First-principles data

Formula & Symmetry & System & Theory & Remark & γ_surf [J m-2] \\
\hline
HfGe2 & Fddd & (111) surface & DFT-r2SCAN & - & 1.21 \\
(110)-oriented Ag₃In₈Ga surface & C2, No. 5 & - & DFT-PBEsol & - & 0.68 \\
(001)-oriented Li₂BaGeS₄ surface & I-42m, No. 121 & - & DFT-r2SCAN & - & 0.57 \\
Ag2SiTe3 & Cc & (010) surface & DFT-r2SCAN & - & 0.27 \\
(0001)-oriented Ga₄Al₂O₉ surface & P-3c1, No. 165 & - & DFT-r2SCAN & - & 1.20 \\
(112)-oriented Pd₅AgHg₂ surface & P4/mmm, No. 123 & - & DFT-r2SCAN & - & 1.19 \\
(01-12)-oriented Zn₂SiO₄ surface & R-3, No. 148 & - & DFT-r2SCAN & - & 1.34 \\
(1-10)-oriented ordered Sn₀.₈Si₀.₂Te surface & P1, No. 1 & - & r2SCAN+rVV10 & - & 0.38 \\
(001)-oriented Zr₃SiO₈ surface & I-42m, No. 121 & - & DFT-r2SCAN & - & 1.39 \\
(101)-oriented HfZrRuPtSb₂ surface & Pmm2, No. 25 & - & DFT-r2SCAN & may be polar & 1.71 \\
(20-21)-oriented WC-type NbN surface & - & - & DFT-r2SCAN & - & 2.95 \\
(110)-oriented ordered Mg₀.₅Cd₀.₅SnP₂ surface & I-4, No. 82 & - & r2SCAN+rVV10 & - & 0.87 \\